Calculated properties

1. 2×1-reconstructed clean Ge(001), reaction SiH3CH3(g) → SiH2CH3* + H* (dissociative adsorption) at neighbouring atoms of two dimers in one row (bare Ge and bare Ge), 2.56 nm² supercell: r²SCAN+rVV10 Si-Ge distance at the transition state (a bond that the reaction forms) 2.80 Å, H-Ge distance at the transition state (a bond that the reaction forms) 1.79 Å, Si-H distance at the transition state (a bond that the reaction breaks) 1.74 Å, lower bound on the transition state's imaginary frequency 314 cm-1
2. hydrogen-passivated silicon (001) surface with 2×1 periodicity, reaction SiCl2(g) + H* → SiHCl2* (insertion in a surface bond) at a surface Ge atom next to Ge, 2.36 nm² supercell: r²SCAN+rVV10 Si-Ge distance at the transition state (a bond that the reaction forms) 2.44 Å, Si-H distance at the transition state (a bond that the reaction forms) 1.64 Å, Ge-H distance at the transition state (a bond that the reaction breaks) 1.98 Å, lower bound on the transition state's imaginary frequency 421 cm-1